Cd2 Hg1 S4 Zn1 (Cm) was studied in DFT-PBEsol, where its hole mass (harmonic mean over directions) equals 0.220 m_e.
Bi1 Cu1 Se1 Te1 (R-3m) was studied in rev-vdW-DF2, where its hole mass (harmonic mean over directions) equals 0.139 m_e.
Within DFT-PBEsol, pyrite-type GeN2 (under biaxial strain of +1% in the (001) plane) is found to have a hole mass (harmonic mean over directions) of 0.513 m_e, an energy relative to the unstrained cell of 2.841 meV/atom and a mean in-plane stress, positive in tension of 5.494 GPa.
Within r2SCAN+D3(BJ), Al1 Ga1 Se3 (Cmc2_1) (under biaxial strain of +2.4% in the (010) plane) is found to have a hole mass (harmonic mean over directions) of 0.521 m_e, an energy relative to the unstrained cell of 11.90 meV/atom and a mean in-plane stress, positive in tension of 3.441 GPa.
C18H14O2S2 (P-1) (at a pressure of 4 GPa) was studied in r2SCAN+D3(BJ) (remark: doubtful), where its hole mass (harmonic mean over directions) equals 1.227 m_e.
Within r2SCAN+D3(BJ), Au2 Ge1 Se3 (Cmc2_1) (under biaxial strain of -1.5% in the (100) plane) is found to have a hole mass (harmonic mean over directions) of 0.750 m_e, an energy relative to the unstrained cell of 1.589 meV/atom and a mean in-plane stress, positive in tension of -0.653 GPa.
Within DFT-PBEsol, Ag1 Bi1 Ca2 S4 (P2/m) is found to have a hole mass (harmonic mean over directions) of 0.499 m_e, a shear modulus (Hill average) of 29.31 GPa, a Young's modulus (Hill average) of 76.69 GPa, a Poisson's ratio (Hill average) of 0.308 and a longitudinal speed of sound in a polycrystal of 4.634 km/s.
Within mTASK, ordered Sr0.75Ca0.25O (Cmmm) is found to have a hole mass (harmonic mean over directions) of 1.011 m_e.
Ga1 Li1 S2 (I-42d) was studied in DFT-r2SCAN, where its hole mass (harmonic mean over directions) equals 0.628 m_e and its median energy of the optical transitions equals 7.067 eV.
C1 O2 (Pnma) was studied in rev-vdW-DF2, where its hole mass (harmonic mean over directions) equals 3.843 m_e.
C8H6Se2 (P2_1/c) (at a pressure of 3 GPa) was studied in GLLB-SC, where its hole mass (harmonic mean over directions) equals 2.223 m_e.
C2H6O6 (P21/c) was studied in MS1 (remark: doubtful), where its hole mass (harmonic mean over directions) equals 1.751 m_e.
Li2CdSTe (P3m1) was studied in DFT (LDA), where its hole mass (harmonic mean over directions) equals 0.335 m_e.
C4 Hf1 Si1 Zr2 (P3m1) was studied in DFT-r2SCAN (remark: doubtful), where its hole mass (harmonic mean over directions) equals 1.167 m_e.
Within HLE17, CsKO2 (C2/c) is found to have a hole mass (harmonic mean over directions) of 5.000 m_e.
As1 Bi1 Se2 Te1 (R-3m) was studied in rev-vdW-DF2, where its hole mass (harmonic mean over directions) equals 0.238 m_e.
Within DFT-PBEsol, Ba4SSe3 (Cmmm) is found to have a hole mass (harmonic mean over directions) of 0.476 m_e, a shear modulus (Hill average) of 23.47 GPa, a Young's modulus (Hill average) of 59.29 GPa, a Poisson's ratio (Hill average) of 0.263 and a longitudinal speed of sound in a polycrystal of 3.837 km/s.
Within r2SCAN+D3(BJ), Hf3Se5Te (R3) is found to have a hole mass (harmonic mean over directions) of 0.258 m_e.
Within r2SCAN+D4, C7H6N4Te3 (P-1) is found to have a hole mass (harmonic mean over directions) of 1.559 m_e.
O6 Pb2 Sn1 Zr1 (Pmm2) was studied in TASK, where its hole mass (harmonic mean over directions) equals 1.089 m_e.
Ag1 Al1 Mg2 Te4 (I-42m) was studied in r2SCAN+rVV10, where its hole mass (harmonic mean over directions) equals 0.478 m_e.
Sr5N2SeS (Cm) was studied in HLE17, where its hole mass (harmonic mean over directions) equals 2.614 m_e.
Within WC, Cl6 Na2 Sn1 Zn1 (R3) is found to have a hole mass (harmonic mean over directions) of 1.354 m_e.
Within TPSS, Pb3Cd3SSe5 (P3m1) is found to have a hole mass (harmonic mean over directions) of 0.443 m_e.